Ge9Si (space group No. 160), biaxially strained by -0.5% in the (0001) plane by Tersoff (force field) → cell volume per atom 22 Å³ per atom
rock salt hafnium(IV) carbide by GGA-PBE → cell volume per atom 12 Å³ per atom